DFT results

C (Fd-3m), Os on C's site, charge -1, spin 1/2, about C3v symmetry, nucleus: C with 3 C at 1.50 Å and 1 Os at 1.82 Å, 1.82 Å from the atom with the most spin; HSE06; principal ¹³C hyperfine value (smallest in size) 48.2 MHz; principal ¹³C hyperfine value (middle in size) 48.2 MHz; principal ¹³C hyperfine value (largest in size) 114 MHz; core-polarization part of the isotropic ¹³C hyperfine coupling -23.5 MHz
oxygen vacancy with incorporated sulfur near the interface between amorphous Al2O3 and the amorphous SiO2 beneath it, 0.6 Å into the a-Al2O3 from interface 1; r2SCAN (remark: one site in one model; not checked against measurements); binding energy (positive if bound) relative to a free S atom (charge +1 before and after) 3.61 eV; binding energy (positive if bound) relative to a free S atom (charge 0 before and after) 4.37 eV; binding energy (positive if bound) relative to a free S atom (Fermi level at mid-gap of amorphous Al2O3) 4.37 eV; binding energy (positive if bound) relative to a free S atom (Fermi level at the CBM of amorphous Al2O3) 4.37 eV
glassy GeSe2, one CH4 molecule; transition-state theory on r²SCAN on r²SCAN+rVV10 geometries (remark: not checked against measurements; a learned potential made the glass; uncertain by an order of magnitude or more; a real film may be far more permeable; in some cells the gas only turns or shifts at the saddle, or the barrier is only a lower bound for its path, or a lower path may be missing); log10 of the permeability in mol/(m s Pa) (dilute gas, 25 °C, median over 5 cells) -34.5; log10 of the permeability in mol/(m s Pa) (dilute gas, 200 °C, median over 5 cells) -27.1; log10 of the permeability in mol/(m s Pa) (dilute gas, 400 °C, median over 5 cells) -23.3
fourth transition state in the aqueous oxidation of the Ge-Si bond of GeH2F-SiH3 (a cluster model of SiGe) by HO2⁻, 3 further explicit waters, etchant at 1 mol/L, multistep oxidation; at this point: Ge-O forms and O-O breaks; B3LYP-D4/C-PCM; Ge-Si distance (bond to the leaving group) 3.172 Å; magnitude of the imaginary frequency 63 cm-1; Ge-O distance (forming bond) 2.930 Å; angle between the forming bond and the bond to the leaving group 32 degrees
zinc-blende SiGe (F-43m, no. 216), Co at an interstitial site (Co_i), ordered alloy, q = +1, S = 1, approximately Td symmetry; r²SCAN on HSE06 geometries; net spin on all the Co atoms 1.71 electrons; net spin on all the Ge atoms 0.00 electrons; net spin on all the Si atoms 0.29 electrons
2H-WSe2 (P63/mmc) with Cl on 1% of the Se sites (3.2×10²⁰ cm⁻³), bulk layered crystal, periodic array of neutral dopants, at the undoped r2SCAN+rVV10 lattice, no spin-orbit coupling; TASK on r²SCAN+rVV10 geometries (remark: the same calculation in HSE06 missed its lab check); optical effective mass along c (undoped host with as many electrons in rigid bands) 0.568 m_e; optical effective mass perpendicular to c (undoped host with as many electrons in rigid bands) 0.575 m_e
Y-doped orthorhombic Pbcn HfO2 with 6.25% of cation sites doped and charge-compensating O vacancies on 1.56% of O sites, epitaxially strained to the (111) plane of the polar phase at +3% biaxial strain, in its own lowest-energy orientation, single Hf30Y2O63 SQS; r²SCAN+rVV10 (remark: not checked against measurements); energy relative to the polar Pca21 film 45.4 meV per formula unit
amorphous In-Ga-Zn oxide (In:Ga:Zn = 1:4:1), O atom (neighbours Ga at 1.84 Å (which has 4 O), Ga at 1.95 Å (5 O), Ga at 2.06 Å (5 O); 3.13 Å from the defect) at an O vacancy (charge 0; the missing O was bonded to 1 In, 1 Ga and 1 Zn; nearest metals Ga at 1.5 Å, In at 1.6 Å, Zn at 2.2 Å, Ga at 3.3 Å and Ga at 3.6 Å); r2SCAN (remark: such values missed their lab check; a learned potential made the glass); quadrupole coupling C_Q of ¹⁷O 4.43 MHz; field-gradient asymmetry η 0.29
RhAl (Pm-3m), S trapped at a vacancy of Al, S next to 8 Rh and 5 Al, including the vacancy's formation, S taken from S2 gas, removed Al referred to the pure element; r²SCAN+rVV10 on rescaled r²SCAN geometries (remark: not checked against measurements); solution energy (without zero-point energy) 3.54 eV; solution energy (with zero-point energy from r2SCAN) 3.56 eV
sulfur diffusion along the Σ11 (113)[1-10] symmetric tilt grain boundary in face-centered cubic iridium; PBEsol (remark: the same calculation in r2SCAN missed its lab check); segregation energy from its most stable site in bulk Ir (negative if bound) -0.88 eV
a-SiO2 (4.1 OH/nm²), band of the O-H stretch of hydrogen-bonded OH bonded to Si (the lower in wavenumber of 2 such; one mode per cell) at the reacting site after the step O-H* + O-Hf(OH)3* → (O)2Hf(OH)2* + H2O (earlier: HfCl4 binds at O-H and loses Cl as HCl, then H2O replaces the grafted group's Cl with OH, releasing HCl (three times)), 1.5 nm² supercell; r²SCAN+rVV10 (remark: such values missed their lab check in r2SCAN+rVV10; one small patch, and a learned potential made the glass; the product may have lower forms; rough for a hydrogen-bonded group); anharmonic wavenumber (Morse estimate) 2959 cm-1
initially unpassivated molybdenum (211) surface with nitrogen adsorbed to an areal density of 12.4 atoms/nm², reaction N(g) → N(surface), surface unit cell of 0.97 nm²; RPBE//r²SCAN+rVV10 (remark: r2SCAN+rVV10 missed its lab check; a rebuilt layer, which a real surface needn't reach; r2SCAN+rVV10's magnetism here may be an artefact); mean reaction energy (from zero up to this coverage) -6.08 eV
beta-Ga2O3 (C2/m), Na on Ga's site, on the Ga site with 6 O neighbours at a mean 2.00 Å, net spin 0 μB at charge 0 and 1 μB at charge -1; HISS (remark: a lower electronic state was found; from an extrapolated curve; such values missed their lab check); relaxation energy (charge -1, from the geometry of charge 0) 5.09 eV
a (100) superlattice of anatase TiO2 and SiO2, 2 and 2 cation planes in turn, stress-free, space group P2/m, the ideal anatase cell's axes; PBEsol (remark: the same calculation in PBEsol on the r2SCAN+rVV10 structure missed its lab check); optical permittivity along a 4.24; optical permittivity along b 5.01; optical permittivity along c 4.54
monoclinic zirconium dioxide (P21/c, no. 14), Zn-on-Zr substitution (ZnZr), charge -1, spin 1/2, about C1 symmetry, nucleus: Zr with 7 O at 2.06 to 2.28 Å, 2.13 Å from the atom with the most spin; HSE06 (remark: this charge is never the stable one; the isotropic part lacks core polarization); axial ⁹¹Zr hyperfine coupling b (A∥ = a + 2b) 0.57 MHz
β-Si3N4(0001) with NH2 and NH coverages of 6.0 and 6.0 nm⁻², band of the symmetric N-H stretch of weakly hydrogen-bonded NH2 bonded to Si (5 modes per cell) at the reacting site before the step N-MoF5* + N2H4 → N-MoF4(NHNH2)* + HF (earlier: MoF6 binds at N-H and loses F as HF; one surface proton had also moved), 1.5 nm² supercell; r²SCAN+rVV10 (remark: not checked against measurements); infrared intensity (per cell, field normal to the surface) 32 km/mol
disilicon dinitride oxide (Cmc21, no. 36), Cr-on-Si substitution (CrSi), charge +1, spin 1/2, about C1 symmetry, nucleus: Si with 1 O at 1.61 Å and 3 N at 1.71 to 1.76 Å, 2.97 Å from the atom with the most spin; HSE06 (remark: the isotropic part lacks core polarization); principal ²⁹Si hyperfine value (smallest in size) -12.6 MHz; principal ²⁹Si hyperfine value (middle in size) -13.0 MHz; principal ²⁹Si hyperfine value (largest in size) -16.9 MHz
[Bi(C2H6NO)(C2H8NO)(H2O)4]3+ cation in aqueous media, pentagonal bipyramidal, singlet, ligand bound by 1 alcohol O, 1 alcohol OH and 1 amine N, protonated at amine N and coordinated alcohol O; ligand, in any protonation state: ethanolamine; ωB97M-V/SMD//B3LYP-D4 with 12 explicit outer waters; total intrinsic atomic orbital charge on the outer waters 0.45 e
aqueous oxidation of the Si-Si bond of SiH(OSiH3)(SiH3)-SiH3 (a cluster model of silicon's native oxide) by peracetic acid with HF, 3 extra waters included explicitly, relative to the preassociated etchant at 1 M, multistep oxidation path; B3LYP-D4/C-PCM (remark: this method missed its lab check); Gibbs energy rise at 25 °C (between the two points that set ωB97M-V's barrier) 86.5 kJ/mol
decomposition of adsorbed WOF to adsorbed WF and adsorbed O on silicon-terminated tetragonal WSi2(112) with 9.6 preadsorbed oxygen atoms per square nanometer, 1.24 nm² surface supercell; harmonic transition-state theory on r²SCAN+rVV10//rev-vdW-DF2 (remark: the same calculation in rev-vdW-DF2 missed its lab check on clean surfaces' barriers; the surface itself rearranges; the layer rearranges into a lower form than its reference; an adsorbed state may be short-lived; the layer has a lower arrangement that the search missed; the barrier may be too high, as the path starts above the reactants' lowest state; the saddle has no imaginary mode on a rigid slab; the layer rearranges into a higher form than its reference, and a lower one may exist; the search may have missed a lower arrangement of the layer; may include a further rebuilding of the surface; the barrier may be too low, as DFT didn't follow the whole path); log10 of the backward rate constant in s⁻¹ (300 °C, per site at unit coverages) -7.7
reaction Rh(cod)(Cp)* → Rh(cod)* + (Cp)* on Rh(211) precovered with 7.9 NH per nm², 1.78 nm² cell, cod: 1,5-cyclooctadiene; rev-vdW-DF2 (remark: this method missed its lab check on clean surfaces' barriers); activation barrier from the adsorbed reactant 2.10 eV; energy of the transition state relative to the gas-phase reactant 1.09 eV
non-crystalline In–Ga–Zn oxide with [In]:[Ga]:[Zn] = 2:1:3, O atom (bonded to 4 Zn at 1.95 to 2.04 Å), defect-free quenched configuration #4; HSE06 on r²SCAN geometries (remark: such values missed their lab check; a learned potential made the glass); quadrupole coupling C_Q of ¹⁷O 2.90 MHz
HZO (P21, no. 4), Pd-on-Hf substitution (PdHf), alloy with ordered site occupancies; HSE06; zero phonon line (electron capture at charge -1) 2.99 eV; relaxation energy (electron capture at charge -1) 1.18 eV; mean phonon energy (electron capture at charge -1) 60 meV; lower bound on the Huang Rhys factor (electron capture at charge -1) 19.7; classical barrier to nonradiative capture (electron capture at charge -1) 0.69 eV; emission peak if radiative (electron capture at charge -1) 1.81 eV
decomposition of chemisorbed or physisorbed TiF3 to surface-bound TiF2 and F on Si/Ti-terminated Ti5Si3(0001); rev-vdW-DF2 (remark: this method missed its lab check; the program warned about an electronic state); activation barrier from the adsorbed reactant 0.59 eV
(0001) surface of ruthenium with every fcc hollow occupied by one hydrogen atom, surface Ru atom (bonded to 2 H and 9 Ru, and to Hf of the adsorbate; level with the adsorbate-free surface's top heavy atom; one of 2 alike) beside reacted Hf(OEt)4 (turned into C8H21HfO4 (with H from the slab, on Ru)), θ = 0.63 nm⁻²; PBEsol ΔSCF on r²SCAN+rVV10 geometries (remark: its lab check passed, but had no case like this; other products may be lower); core-level Ru 3d5/2 binding energy (from the Fermi level, calibrated to one measured line) 279.68 eV; core-level Ru 3d5/2 binding-energy shift (relative to the substrate's own line) -0.31 eV
S in place of one Zr atom 4.6 Å below the Si-terminated ZrSi2(021) surface, axes c < a < b, S relaxes off the site; rev-vdW-DF2; height of S above the clean surface's top atoms -3.92 Å; displacement of S from the lattice site 1.01 Å; distance from S to the nearest Si 2.34 Å; Bader charge of S -1.16 e; largest displacement of a host atom 0.38 Å
rutile SnO2 (P42/mnm), Hg on Sn's site, charge +1, spin 1/2, about C2h symmetry, nucleus: Sn with 6 O at 2.05 to 2.11 Å, 3.65 Å from the atom with the most spin, mean of 4 alike; PBEsol on HSE06 geometries (remark: the isotropic part lacks core polarization); isotropic ¹¹⁹Sn hyperfine coupling a 7.37 MHz; axial ¹¹⁹Sn hyperfine coupling b (A∥ = a + 2b) -0.81 MHz
α-Al2O3 (R-3c), interstitial Ni, charge +1, spin 1/2, about Ci symmetry, nucleus: O with 4 Al at 1.87 to 2.04 Å and 1 Ni at 2.13 Å, 2.13 Å from the atom with the most spin, mean of 2 alike; HSE06; principal ¹⁷O hyperfine value (smallest in size) 4.96 MHz; principal ¹⁷O hyperfine value (middle in size) 6.96 MHz; principal ¹⁷O hyperfine value (largest in size) 7.34 MHz; core-polarization part of the isotropic ¹⁷O hyperfine coupling -0.42 MHz
K interstitial near the SiO2/Si(001) interface (model 2), 0.4 Å into the amorphous SiO2 from interface 1, bonded to 6 O at charge +1; HSE06 (remark: one site in one model); net spin moment (charge state +1) 0.00 μB; length of the K atom's shortest bond, to O (charge state +1) 2.642 Å; intrinsic atomic orbital (IAO) charge of the K atom (charge state +1) 0.87 e
a-InZnO (In:Zn = 2:1), O atom (of a hydroxyl; neighbours Zn at 2.13 Å (which has 5 O), In at 2.17 Å (6 O), In at 2.27 Å (6 O); H at 0.978 Å; 0.98 Å from the defect) at interstitial H (charge +1; as a hydroxyl; nearest metals Zn at 2.4 Å, In at 2.5 Å, Zn at 2.5 Å, In at 2.9 Å and Zn at 3.1 Å), broadened by 1 eV, energy scale aligned to the experimental peak of ZnO; r²SCAN with half a core hole (remark: such values missed their lab check; a learned potential made the glass); onset of the O K-edge absorption (where the cross-section reaches 0.25 Mb) 533.50 eV; centroid of the O K-edge absorption (over 528 to 548 eV) 540.00 eV; peak energy of the O K-edge absorption (1st of 2 peaks) 536.9 eV; peak energy of the O K-edge absorption (2nd of 2 peaks) 540.2 eV
reaction Ru(C6H6)(chd)* → Ru(C6H6)* + chd* on Al/Ru-terminated RuAl(110), chd: 1,3-cyclohexadiene; harmonic transition-state theory on optB88-vdW//rev-vdW-DF2 (remark: the same calculation in rev-vdW-DF2 missed its lab check on barriers; the path may rise further; only an estimate, as no saddle converged); log10 of the forward rate constant in s⁻¹ (200 °C) -1.0; log10 of the forward rate constant in s⁻¹ (300 °C) 1.4; log10 of the forward rate constant in s⁻¹ (400 °C) 3.0; log10 of the backward rate constant in s⁻¹ (300 °C, per site at unit coverages) -19.8; log10 of the reaction probability per collision from the gas (300 °C) -6.8
diamond cubic silicon, Y at an interstitial site (Y_i), charge +3, atom: Y with 10 Si at 2.60 to 2.86 Å, part of the defect; HSE06 ΔSCF on r²SCAN geometries (remark: such values missed their lab check, which had only other elements; one k-point can split like atoms by about 0.3 eV); core-level Y 3d binding-energy shift (relative to Y on Si's site at charge -1) 0.49 eV